We ran r2SCAN + SOC on Be2(BO3)Br (R-3c) and found that its valence spin splitting is 0.00 meV, its valence spin splitting coefficient α is 0.00 eV Å, its conduction spin splitting is 0.00 meV and its conduction spin splitting coefficient α is 0.00 eV Å.
We ran r²SCAN on aragonite-type EuCO3 and found that its electron density of states mass is 0.68 m_e, its effective density of conduction states at 300 K is 1.4e+19 per cm³, its distance to the next conduction band of its spin is 0.65 eV, its distance to the conduction bottom of the other spin is 0.18 eV, its hole mass is 39 m_e and its hole density of states mass is 22 m_e.